Simulation summary

Task: estimate the DFT (r2SCAN) result for a (001)-oriented surface of Mg2CdIn5 (space group Pbam, No. 55).
Answer: surface energy per unit area 0.53 J/m^2

Q: What does DFT (r2SCAN) give for a (111)-oriented surface of Hf3Nb2B6 (space group Cmmm, No. 65)?
A: The surface energy per unit area is 3.02 J/m^2.

Q: What does DFT (r2SCAN) give for a (10-11)-oriented surface of Hf3MoZn2 (space group P-3m1, No. 164)?
A: The surface energy per unit area is 2.26 J/m^2.

Q: What does DFT (r2SCAN) give for a (10-1)-oriented surface of Ca3WO6 (space group P21/c, No. 14)?
A: The surface energy per unit area is 1.15 J/m^2.